First-principles data

We ran SevenNet-l3i5 (machine-learned potential) on Na2TaSbO6 in R-3 and found that its volume per atom is 12 Å^3/atom.